DFT results

r2SCAN meta-GGA gives an O atom (neighbours Zn at 1.91 Å (which has 3 O), Zn at 1.93 Å (4 O), Zn at 1.98 Å (4 O), Zn at 2.02 Å (4 O); 3.24 Å from the defect) at an O vacancy (charge +1; the missing O was bonded to 4 Zn; nearest metals Zn at 1.8 Å, Zn at 2.0 Å, Zn at 2.1 Å, Ga at 2.9 Å and Zn at 3.0 Å) in amorphous GaZnO_x (Ga/Zn = 1/2) (remark: not checked against measurements; a learned potential made the glass; this form is never the stable one in HSE06) a ¹⁷O Fermi contact term of -20.9 MHz, a principal ¹⁷O HFCC (smallest in magnitude) of -13.1 MHz, an intermediate-magnitude ¹⁷O A-tensor principal component of -13.3 MHz and a ¹⁷O HFC tensor principal value of greatest magnitude of -36.4 MHz. LC-ωPBE-D3(BJ)/SMD//B3LYP-D4 gives the breaking of the Si-Si bond by HF in aqueous solution (SiGe modeled as the cluster SiH(GeH3)(SiH3)-SiH3) (associative pathway, 3 additional explicit waters, etchant concentration 1 mol/L) (remark: this method missed its lab check) a complexation free energy at 25 °C (reactant complex minus separated reactants) of 28.6 kJ/mol, a Gibbs free energy change for forming the intermediate adduct from the separated reactants at 25 °C of 90.6 kJ/mol, a ΔG‡ measured from the separated reactants at 25 °C (TS2: Si–Si scission and H transfer) of 134.1 kJ/mol and a product-complex free energy at 25 °C, referenced to the free reactants of -24.7 kJ/mol. B3LYP-D4/C-PCM gives the aqueous cleavage of the Si-O bond of Si(OH)3-OC2H5 (a cluster model of deposited SiO2) by F⁻ (associative pathway, 3 additional explicit waters, etchant concentration 1 mol/L) (remark: this method missed its lab check) a ΔG at 25 °C from the lower to the upper of the two points defining the ωB97M-V barrier of 82.6 kJ/mol. r2SCAN+rVV10 gives the reaction Li* + F* + CH4(g) → Li vacancy + Li(CH3)(g) + HF(g) at a top Li atom (originally bonded to 5 F) on LiF (100) (lateral cell area of 1.18 nm²) (remark: this method missed its lab check on which materials etch) an overall reaction energy, normalized per atom removed of 6.83 eV. r2SCAN meta-GGA predicts that HfI3 [P63/mcm, #193] (r2SCAN-relaxed structure) (remark: without dispersion, so weakly bound layers or chains may lie too far apart) has a resistivity–mean free path product for transport along a, constant-λ approximation of 213 ×10⁻¹⁶ Ω m², a ρ₀λ product along c (constant mean free path approximation) of 30.0 ×10⁻¹⁶ Ω m² and a ρλ (constant λ, from direction-averaged σ) of 70.2 ×10⁻¹⁶ Ω m². r2SCAN+rVV10 gives N-covered Ir(111) at a coverage of 7.9 N atoms/nm², starting from the clean surface (lateral cell area of 0.76 nm²) a mean Bader charge before modification of surface Ir bonded to 1 N of the added atoms of -0.07 e, a post-modification mean Bader charge of surface Ir bound to 1 added N of 0.24 e, an average initial length of the Ir–Ir back bonds left unbroken by the modification, for surface Ir atoms that bond to 1 added N of 2.699 Å and a post-modification average Ir–Ir back-bond distance (unbroken bonds) at surface Ir sites with 1 added N of 2.720 Å. ωB97M-V//ωB97X-D3(BJ) gives the reaction YBr3(g) + e⁻ → YBr2(g) + Br⁻(g) (remark: not checked against measurements) a thermodynamic energy threshold E_thr at 0 K of 1.39 eV. r2SCAN+rVV10 gives Ca/Zr co-substituted wurtzite Al0.75Sc0.25N with cation-site fractions of 2.08% Ca and 2.08% Zr (σ = 0, monodomain, single SQS configuration, Al34Sc12ZrCaN48) a clamped-ion e33 of -0.51 C m⁻², an ion-relaxation contribution to e33 of 2.73 C m⁻² and a C33 (clamped-ion) of 378 GPa. ωB97M(2)//PBE0-D3(BJ) gives the gas-phase reaction SiH3(NHiPr) → SiH4 + HN=CMe2 (remark: not checked against measurements) an enthalpy of activation at 298 K (one step) of 306.9 kJ/mol. transition-state theory with Eckart tunneling on PBE0-D3(BJ)//ωB97X-D3(BJ) gives the gas-phase reaction Hf(MeCp)2(CH3)2 + Si(NH2)4 → Hf(MeCp)2(CH3)(NH2) + Si(CH3)(NH2)3 (second reactant: a molecular model of an amino group; surface modeled: silicon nitride) (remark: not checked against measurements; another of the model's groups binds in the highest saddle, which may lie too low; part of the path wasn't followed, so the barrier may be higher) a log10(k∞/cm³ molecule⁻¹ s⁻¹) at 100 °C of -30.2, a log10(k∞/cm³ molecule⁻¹ s⁻¹) at 200 °C of -27.4, a log10(k∞/cm³ molecule⁻¹ s⁻¹) at 300 °C of -25.6 and a log10(k∞/cm³ molecule⁻¹ s⁻¹) at 400 °C of -24.4. transition-state theory on ωB97M-V//r2SCAN+rVV10 predicts that the etch step PF3(g) → F (on 1 Hf) + PF2 (on 1 O) (PF3 breaking its P-F bond) on pristine amorphous HfO2 surface (lateral cell area of 1.19 nm²) (remark: not checked against measurements; a lower path may exist; one patch of a glass that a learned potential made) has a log10 k_ads→TS (s⁻¹) at 25 °C, adsorbed state as reactant of 10.0, a log10 k_ads→TS (s⁻¹) at 250 °C, adsorbed state as reactant of 11.0 and a log10 k_ads→TS (s⁻¹) at 600 °C, adsorbed state as reactant of 11.5. r2SCAN+rVV10 predicts that SiH2Cl2 on a fluorinated β-Ga2O3(010) slab with 2.9 terminal and 8.7 bridging F per square nanometre (molecular adsorbate, areal density 0.73 nm⁻²) (remark: not checked against measurements; the surface is metastable, as it has a lower form; at best metastable, as a reacted form is lower in r2SCAN+rVV10) has an adsorbate binding energy Eb (more negative = stronger binding) of -0.90 eV. HSE06 on r2SCAN+rVV10 geometries predicts that Y-doped rocksalt Zn0.67Mg0.33O with Y on 4.17% of cation sites and charge-compensating cation vacancies on 2.08% (no applied stress, one SQS realization with cell contents Zn29Mg16Y2O48) (remark: the same calculation in r2SCAN+rVV10 missed its lab check) has an energy referenced to the wurtzite polymorph of 83.6 meV per formula unit. PBEsol ΔSCF on r2SCAN geometries gives As on Si's site next to C on Si's site in α-quartz SiO2 [P3221] (charge +1, atom: C with 3 O at 1.28 to 1.29 Å, part of the defect) (remark: such values missed their lab check; less sure, as charge may have moved towards the hole) a C 1s XPS chemical shift vs. C on the Si site (q = 0) of 0.73 eV. RPBE-D3//r2SCAN+rVV10 gives GaEt3 adsorbed on Si(100)-(2×1), with one NH2 and one H on each dimer, and every NH2 on the same side of the row (molecular adsorbate, areal density 0.85 nm⁻²) (remark: not checked against measurements) an adsorbate binding energy Eb (more negative = stronger binding) of -0.96 eV. r2SCAN meta-GGA predicts that the fcc Cu(111) junction with an F areal density of 12 × 10¹⁸ m⁻² between the two Cu leads (stack given from the bottom upwards, close-packed rows parallel, two leads in alignment) (remark: this method missed its lab check; an idealized interface) has a work of separation at the weakest cut of 0.87 J/m2.